DFT results

Calculations on Y2SiSe [I41/amd, tetragonal] with HSE06 yield a mean density of states in a window of roughly ±0.2 eV centred on EF of 0.104 states/eV per atom.

Calculations on a neutral Vac_La center (next to 2 As and 4 Se) in La8As3Se5 [R-3m, rhombohedral] (32-atom supercell) with PBEsol yield a mean density of states in a window of roughly ±0.4 eV centred on EF of 0.414 states/eV per atom.